DFT results

Compound & Space group & Case & Method & Calculated electronic band gap [eV] & experimental value \\
\hline
CsCaN3O6 & R3 & - & r²SCAN0+SOC & 5.84 & - \\
AlAuHf & F-43m & - & HSE06 & 0.99 & - \\
O5Ta2 & Cmmm & under +3% shear between [001] and [100] & PBEsol+D3(BJ)-ATM & 2.17 & O5Ta2 (phase not stated): band gap 4.0 eV (n-type) \\
Lu2In2Se5S & Cm & - & r²SCAN0 & 2.13 & - \\
Rb3K3Hg3Te2Se & Imm2 & at 1 GPa & M08-HX & 4.46 & - \\
CoIr3Sb4Te4 & R3 & -2.4% biaxial strain in the (0001) plane & HSE03 & 0.84 & - \\
RbKScF5 & Pmmm & - & HISS+SOC & 9.53 & - \\
CsRbMg2Sb2 & P4mm & - & vdW-DF3-opt2 & 0.91 & - \\